First-principles data

Task: estimate the G₀W₀@r2SCAN (with r2SCAN's spin-orbit coupling added) result for Zn2Sn2SbP3 (space group C2, #5).
Answer: smallest direct bandgap in single-shot GW (G₀W₀) with spin–orbit effects 0.97 eV and calculated energy of the minimum direct gap above Eg in G₀W₀ with SO coupling 0.00 eV

Q: What does G₀W₀@r2SCAN (with r2SCAN's spin-orbit coupling added) give for hafnium trisulfide (HfS3) (space group P2_1/m, #11)?
A: The smallest direct bandgap in single-shot GW (G₀W₀) with spin–orbit effects is 2.38 eV and the calculated energy of the minimum direct gap above Eg in G₀W₀ with SO coupling is 0.03 eV.

Q: What does G₀W₀@r2SCAN (with r2SCAN's spin-orbit coupling added) give for lead sesquioxide (Pb2O3) (space group P2_1/c, #14)?
A: The smallest direct bandgap in single-shot GW (G₀W₀) with spin–orbit effects is 2.31 eV and the calculated energy of the minimum direct gap above Eg in G₀W₀ with SO coupling is 0.09 eV.

Task: estimate the G₀W₀@r2SCAN (with r2SCAN's spin-orbit coupling added) result for Rb3TlAu6Se5 (rubidium thallium gold selenide) (space group P-62c, #190).
Answer: smallest direct bandgap in single-shot GW (G₀W₀) with spin–orbit effects 2.61 eV and calculated energy of the minimum direct gap above Eg in G₀W₀ with SO coupling 0.06 eV

Task: estimate the G₀W₀@r2SCAN (with r2SCAN's spin-orbit coupling added) result for CdAlAsSe (space group R3m, #160).
Answer: smallest direct bandgap in single-shot GW (G₀W₀) with spin–orbit effects 2.22 eV and calculated energy of the minimum direct gap above Eg in G₀W₀ with SO coupling 0.00 eV

Task: estimate the G₀W₀@r2SCAN (with r2SCAN's spin-orbit coupling added) result for Hf3ZrO8 (space group P-1).
Answer: smallest direct bandgap in single-shot GW (G₀W₀) with spin–orbit effects 6.04 eV and calculated energy of the minimum direct gap above Eg in G₀W₀ with SO coupling 0.06 eV

Q: What does G₀W₀@r2SCAN (with r2SCAN's spin-orbit coupling added) give for Zn3BeTe4 (space group I-42m)?
A: The smallest direct bandgap in single-shot GW (G₀W₀) with spin–orbit effects is 2.82 eV and the calculated energy of the minimum direct gap above Eg in G₀W₀ with SO coupling is 0.00 eV.

Q: What does G₀W₀@r2SCAN give for vanadia (V2O5) (space group C2/m, #12)?
A: The smallest direct bandgap in single-shot GW (G₀W₀) with spin–orbit effects is 3.29 eV and the calculated energy of the minimum direct gap above Eg in G₀W₀ with SO coupling is 0.14 eV.

Q: What does G₀W₀@r2SCAN give for Ca3SiO (space group Pnma)?
A: The smallest direct bandgap in single-shot GW (G₀W₀) with spin–orbit effects is 0.84 eV and the calculated energy of the minimum direct gap above Eg in G₀W₀ with SO coupling is 0.00 eV.

Task: estimate the G₀W₀@r2SCAN (with r2SCAN's spin-orbit coupling added) result for Mg2CdSeS2 (space group Cmc21).
Answer: smallest direct bandgap in single-shot GW (G₀W₀) with spin–orbit effects 4.07 eV and calculated energy of the minimum direct gap above Eg in G₀W₀ with SO coupling 0.00 eV

Q: What does G₀W₀@r2SCAN (with r2SCAN's spin-orbit coupling added) give for rhombohedral BiAlO3?
A: The smallest direct bandgap in single-shot GW (G₀W₀) with spin–orbit effects is 3.98 eV and the calculated energy of the minimum direct gap above Eg in G₀W₀ with SO coupling is 0.06 eV.

Task: estimate the G₀W₀@r2SCAN (with r2SCAN's spin-orbit coupling added) result for Ba3AlAs3 (barium aluminum arsenide) (space group Cmce, #64).
Answer: smallest direct bandgap in single-shot GW (G₀W₀) with spin–orbit effects 1.50 eV and calculated energy of the minimum direct gap above Eg in G₀W₀ with SO coupling 0.01 eV

Task: estimate the G₀W₀@r2SCAN (with r2SCAN's spin-orbit coupling added) result for Cd2BeTe3 (cadmium beryllium telluride) (space group Cmc2_1, #36).
Answer: smallest direct bandgap in single-shot GW (G₀W₀) with spin–orbit effects 2.35 eV and calculated energy of the minimum direct gap above Eg in G₀W₀ with SO coupling 0.00 eV

Q: What does G₀W₀@r2SCAN (with r2SCAN's spin-orbit coupling added) give for S12A7 (Sr12Al14O33) (space group I-4, #82)?
A: The smallest direct bandgap in single-shot GW (G₀W₀) with spin–orbit effects is 3.59 eV and the calculated energy of the minimum direct gap above Eg in G₀W₀ with SO coupling is 0.00 eV.

Q: What does G₀W₀@r2SCAN (with r2SCAN's spin-orbit coupling added) give for Mg2AsN3 (space group Cmc2_1, #36)?
A: The smallest direct bandgap in single-shot GW (G₀W₀) with spin–orbit effects is 4.76 eV and the calculated energy of the minimum direct gap above Eg in G₀W₀ with SO coupling is 0.10 eV.

Task: estimate the G₀W₀@r2SCAN (with r2SCAN's spin-orbit coupling added) result for Ca2SnBr6 (calcium tin bromide) (space group R-3m, #166).
Answer: smallest direct bandgap in single-shot GW (G₀W₀) with spin–orbit effects 4.10 eV and calculated energy of the minimum direct gap above Eg in G₀W₀ with SO coupling 0.23 eV

Q: What does G₀W₀@r2SCAN (with r2SCAN's spin-orbit coupling added) give for scheelite-type barium tungstate (space group I4_1/a, #88)?
A: The smallest direct bandgap in single-shot GW (G₀W₀) with spin–orbit effects is 7.36 eV and the calculated energy of the minimum direct gap above Eg in G₀W₀ with SO coupling is 0.08 eV.

Q: What does G₀W₀@r2SCAN (with r2SCAN's spin-orbit coupling added) give for Na2CdTe2 (sodium cadmium telluride) (space group Ibam, #72)?
A: The smallest direct bandgap in single-shot GW (G₀W₀) with spin–orbit effects is 2.60 eV and the calculated energy of the minimum direct gap above Eg in G₀W₀ with SO coupling is 0.00 eV.

Task: estimate the G₀W₀@r2SCAN (with r2SCAN's spin-orbit coupling added) result for Li2BaSrH6 (lithium barium strontium hydride) (space group Fm-3m, #225).
Answer: smallest direct bandgap in single-shot GW (G₀W₀) with spin–orbit effects 4.10 eV and calculated energy of the minimum direct gap above Eg in G₀W₀ with SO coupling 0.00 eV

Q: What does G₀W₀@r2SCAN (with r2SCAN's spin-orbit coupling added) give for Ga4SnO8 (gallium tin oxide) (space group C2/m, #12)?
A: The smallest direct bandgap in single-shot GW (G₀W₀) with spin–orbit effects is 4.85 eV and the calculated energy of the minimum direct gap above Eg in G₀W₀ with SO coupling is 0.05 eV.

Q: What does G₀W₀@r2SCAN (with r2SCAN's spin-orbit coupling added) give for In5As3S3 (space group Pmm2, #25)?
A: The smallest direct bandgap in single-shot GW (G₀W₀) with spin–orbit effects is 1.14 eV and the calculated energy of the minimum direct gap above Eg in G₀W₀ with SO coupling is 0.00 eV.

Q: What does G₀W₀@r2SCAN (with r2SCAN's spin-orbit coupling added) give for Ga2Si2O7 (space group C2/c, #15)?
A: The smallest direct bandgap in single-shot GW (G₀W₀) with spin–orbit effects is 7.37 eV and the calculated energy of the minimum direct gap above Eg in G₀W₀ with SO coupling is 0.00 eV.

Task: estimate the G₀W₀@r2SCAN (with r2SCAN's spin-orbit coupling added) result for Ag2Ga2Te3S (space group C2, #5).
Answer: smallest direct bandgap in single-shot GW (G₀W₀) with spin–orbit effects 1.38 eV and calculated energy of the minimum direct gap above Eg in G₀W₀ with SO coupling 0.00 eV

Q: What does G₀W₀@r2SCAN (with r2SCAN's spin-orbit coupling added) give for lithium lead iodide (LiPbI3) (space group R-3, #148)?
A: The smallest direct bandgap in single-shot GW (G₀W₀) with spin–orbit effects is 3.50 eV and the calculated energy of the minimum direct gap above Eg in G₀W₀ with SO coupling is 0.10 eV.